compound  case  theory  remark  result
the reaction CH2CHCH2* → CH2CCH2* + H* on Ir(111)  -  rev-vdW-DF2  this method missed its lab check  energy barrier for the surface reaction from the adsorbed initial state 0.40 eV
splitting of adsorbed CH$_3$O into adsorbed CH$_3$ and one oxygen adatom on the silicon-terminated (10$\bar{1}$1) plane of hexagonal MoSi$_2$  -  r²SCAN+rVV10//rev-vdW-DF2  the same calculation in rev-vdW-DF2 missed its lab check  energy barrier for the surface reaction from the adsorbed initial state 1.84 eV
SiN(C(CH$_3$)(NCH$_3$))(CH$_3$)* → Me-amd* + Si* on Ru(0001)  Me-amd: N,N'-dimethylacetamidinate  optB88-vdW//rev-vdW-DF2  the same calculation in rev-vdW-DF2 missed its lab check  energy barrier for the surface reaction from the adsorbed initial state 0.23 eV
H-transfer step from adsorbed CH$_3$CH(CH$_3$)OH to the Mo(110) surface, CH$_3$CH(CH$_3$)OH* → CH$_3$C(CH$_3$)OH* + H*  -  rev-vdW-DF2  this method missed its lab check  energy barrier for the surface reaction from the adsorbed initial state 0.88 eV; apparent activation barrier, referenced to the gas-phase reactant -0.15 eV